DFT results

At the MS1 level, tetragonal TaTiWMo5 [P42/mmc] (remark: doubtful: it includes the strain energy of another functional's geometry) shows an energy of mixing ΔE_mix (reference states: TaW2Mo5 and TaTi2Mo5, both in space group P42/mmc) of -35.51 meV atom⁻¹.
At the rev-vdW-DF2 level, orthorhombic Ta2Ti3WMo10 [Pmmm] (remark: doubtful: it includes the strain energy of another functional's geometry) shows an energy of mixing ΔE_mix (reference states: TaW2Mo5 and TaTi2Mo5, both in space group P42/mmc) of -25.00 meV atom⁻¹.